Computed values

formula; space group; case; functional; remark; result
Ca3N8Nb3Ta; R-3m, rhombohedral; -; DFT (PBEsol); -; electronic DOS in a window of about ±0.4 eV centered on the Fermi energy 0.243 states/eV per atom
NbO5V; Pnma, orthorhombic; germanium atom occupying an oxygen lattice site (site 3 of 4), on 1 of 20 sublattice sites; DFT (r2SCAN); -; net spin magnetic moment per cell 2 Bohr magnetons
GaIn2P2Sb; I-4m2, tetragonal; cadmium atom occupying an indium lattice site, on 1 of 10 sublattice sites; DFT (r2SCAN); -; calculated energy of the lowest unoccupied state relative to the highest occupied state 0.000 eV
Ba4CaTe5; R-3m, rhombohedral; -; HISS; -; calculated band-gap energy 2.45 eV
Co3Si4; C2/m, monoclinic; -; SevenNet-0 (machine-learned potential); -; enthalpy of formation -0.47 eV per atom
Mo4S5Se3; P3m1; Sb substituting for S (site 1 of 5), 6.67% Sb; DFT (LDA); doubtful; "net spin magnetic moment per cell 0.008 Bohr magnetons; highest spin magnetic moment among all atomic sites 0.001 Bohr magnetons"
(0001)-oriented hexagonal H3O3Y surface; -; 8.7 Å slab; hybrid DFT (HSE06); -; calculated smallest direct gap 5.479 eV
Fe3Sc2Si; P6_3/mmc, hexagonal; arsenic atom occupying a silicon lattice site, on 1 of 6 sublattice sites; r²SCAN+rVV10; -; "electronic DOS in a window of about ±0.4 eV centered on the Fermi energy 0.687 states/eV per atom; spin polarization near the Fermi level -37.91 %; net spin magnetic moment per cell 30.92 Bohr magnetons; highest spin magnetic moment among all atomic sites 2.380 Bohr magnetons"
CaPtAl4; Cmcm; (110) surface, 8.1 Å film; hybrid DFT (HSE06); -; calculated band-gap energy 0.00 eV
(110)-oriented AuOP2Y2 surface; C2/m, monoclinic; 11.5 Å slab; DFT (PBEsol); -; surface energy per unit area 1.23 J/m^2
BaPd2SbSn; P-1, triclinic; calcium atom occupying a barium lattice site, on 1 of 6 sublattice sites; hybrid DFT (HSE06); -; electronic DOS in a window of about ±0.4 eV centered on the Fermi energy 0.406 states/eV per atom
(010)-oriented CoCu2Sc3 surface; Cmmm, orthorhombic; 20.2 Å slab; hybrid DFT (HSE06); doubtful: it includes the strain energy of another functional's geometry; surface energy per unit area 1.26 J/m^2
Cu6TaNbSe8; I-4m2; Sb substituting for Se (next to 3 Cu and 1 Ta), 1 in 16; r²SCAN+D3(BJ); doubtful: it includes the strain energy of another functional's geometry; energy of substitution 2.12 eV
Ba2HfLaO6; C2/m, monoclinic; zirconium atom occupying a hafnium lattice site, on 1 of 4 sublattice sites; optB88-vdW; -; electronic DOS in a window of about ±0.4 eV centered on the Fermi energy 0.918 states/eV per atom
Ti5PtZn2; I4/mmm; (100) surface, 7.6 Å film; hybrid DFT (HSE06); -; electronic DOS in a window of about ±0.2 eV centered on the Fermi energy 0.964 states/eV per atom
AgAlTe2 (silver aluminum telluride); Pmn2_1, orthorhombic; (110)-oriented surface, 7.9 Å slab; DFT (PBEsol); doubtful: this method may have relaxed the cell to another structure than the given one; electron affinity 4.17 eV